- RbTlI2 in R-3m: r2SCAN (remark: doubtful) directional harmonic mean hole mass ⟨1/mh*⟩⁻¹ 1.396 m_0
- sodium ruthenium hydride Na4RuH6 in R-3c, Rh_Ru, 1/4 substitution: LDA (remark: doubtful) total spin magnetic moment of the cell 0.279 μ_B, largest local magnetic moment (spin contribution) 0.055 μ_B